{"formula": "Zn0.633Mg0.367O", "sg": "P6_3mc", "case": "random alloy", "xc": "HSE06", "calculated SOC-corrected band gap [eV]": 3.36, "calculated band gap bowing parameter [eV]": 0.52}
{"formula": "Ca2Ge0.375Si0.625O4", "sg": "Pnma", "case": "random alloy", "xc": "HSE06", "calculated SOC-corrected band gap [eV]": 5.69, "calculated direct gap E_g^dir [eV]": 5.88, "calculated band gap bowing parameter [eV]": 0.30}
{"formula": "AgGa0.1In0.9O2", "sg": "R-3m", "case": "random alloy", "xc": "HSE06", "calculated SOC-corrected band gap [eV]": 1.62, "lowest direct bandgap E_g^dir at the computed k-points [eV]": 2.58, "calculated band gap bowing parameter [eV]": 0.29}
{"formula": "W7MoSe16", "sg": "P-6m2", "xc": "r2SCAN+rVV10", "calculated SOC-corrected band gap [eV]": 1.02}